Simulation summary

Crystal  Space group  Method  Result
orthorhombic-I ZrO2  -  an optimally tuned hybrid (PBE-based, with a spin-orbit correction)  computed difference between the minimum direct gap and the fundamental gap with the optimally tuned hybrid functional 0.14 eV
rhombohedral (SF3)(BF4)  R3, No. 146  an optimally tuned hybrid (PBE-based)  computed difference between the minimum direct gap and the fundamental gap with the optimally tuned hybrid functional 0.15 eV; tuned fraction of short-range exact exchange 50.6 %; spread of the WF selected for tuning 1.34 Å²
trigonal GaGe2Si2As  P3m1, No. 156  an optimally tuned hybrid (PBE-based, with a spin-orbit correction)  computed difference between the minimum direct gap and the fundamental gap with the optimally tuned hybrid functional 0.19 eV
Cu2Au2TiS4  P42/mcm  an optimally tuned hybrid (PBE-based, with a spin-orbit correction)  computed difference between the minimum direct gap and the fundamental gap with the optimally tuned hybrid functional 0.15 eV
monoclinic BiAsO3  P2_1/c, No. 14  an optimally tuned hybrid (PBE-based, with a spin-orbit correction)  computed difference between the minimum direct gap and the fundamental gap with the optimally tuned hybrid functional 0.37 eV
K2Cu3S2Br  R-3m  an optimally tuned hybrid (PBE-based, with a spin-orbit correction)  computed difference between the minimum direct gap and the fundamental gap with the optimally tuned hybrid functional 0.00 eV
monoclinic BaSrPH  P2_1/c, No. 14  an optimally tuned hybrid (PBE-based, with a spin-orbit correction)  computed difference between the minimum direct gap and the fundamental gap with the optimally tuned hybrid functional 0.29 eV
monoclinic InPSe2S2  C2, No. 5  an optimally tuned hybrid (PBE-based, with a spin-orbit correction)  computed difference between the minimum direct gap and the fundamental gap with the optimally tuned hybrid functional 0.30 eV
BiScS3  Pnma  an optimally tuned hybrid (PBE-based, with a spin-orbit correction)  computed difference between the minimum direct gap and the fundamental gap with the optimally tuned hybrid functional 0.35 eV
rhombohedral CsLaS2  R-3m, No. 166  an optimally tuned hybrid (PBE-based, with a spin-orbit correction)  computed difference between the minimum direct gap and the fundamental gap with the optimally tuned hybrid functional 0.20 eV
Cd4TeSeS2  I-42m  an optimally tuned hybrid (PBE-based, with a spin-orbit correction)  computed difference between the minimum direct gap and the fundamental gap with the optimally tuned hybrid functional 0.00 eV
monoclinic AgGeSbSe3  Cc, No. 9  an optimally tuned hybrid (PBE-based, with a spin-orbit correction)  computed difference between the minimum direct gap and the fundamental gap with the optimally tuned hybrid functional 0.13 eV